DFT results

r2SCAN+rVV10 gives TiSnO2F4 (P-1) an energy of formation of -2.98 eV/atom.

r2SCAN meta-GGA predicts that hexagonal YGa$_{3}$ (P6$_{3}$/mmc) has a calculated band gap of 0.00 eV.

r2SCAN meta-GGA predicts that rhombohedral ScHf$_{2}$ZrC$_{2}$N$_{2}$ (R-3m) has a density of 9.31 g/cm³, an energy above competing phases of 8 meV/atom, a cohesive energy of 7.51 eV/atom and a states at Fermi level of 0.12 per eV per atom.

HSE06 hybrid DFT gives monoclinic Cd(NH$_{3}$)$_{2}$F$_{2}$ (C2/m) a calculated band gap of 5.32 eV.